DFT results

Ge2As2Te5 (space group P-3m1, trigonal) was studied in vdW-DF3-opt2, where its density equals 6.18 g/cm3, its signed distance to the hull of all other phases (positive above) equals 6 meV/atom and its DOS(E_F) equals 0.08 per eV per atom. Experiment gives it a density of 6.3 g/cm³ (trigonal, X-ray density).